Calculated properties

clean Si(111)-2×2 with adatoms, reaction H2O(g) → OH* + H* (dissociative adsorption; OH goes to the Si adatom and H to the Si rest atom) at an adatom and the nearest rest atom (bare Si and bare Si), 1.54 nm² cell; r²SCAN+rVV10 (remark: not checked against measurements); ΔE_ads of the pre-reaction complex (negative when bound): -0.37 eV; energy change on forming the product from the separated reactants: -2.55 eV
amorphous SiO2 with 4.1 OH per nm², etch step (*O)3Si(OH) + FNO(g) → (*O)3SiF + OH(NO)(g) (FNO replacing OH), at a site where one Si atom starts bonded to O at 1.59, O at 1.61, O at 1.64, O at 1.65 Å, 1.45 nm² cell; r²SCAN+rVV10 (remark: not checked against measurements; one patch of a glass that a learned potential made; one site of one small amorphous model; the surface is metastable, as it has a lower form); ΔE_ads before reaction (negative if bound): -0.57 eV; reaction energy from the separated reactants to the separated products: -0.52 eV; reaction energy before product desorption, relative to the separated reactants: -0.70 eV; product desorption energy: 0.18 eV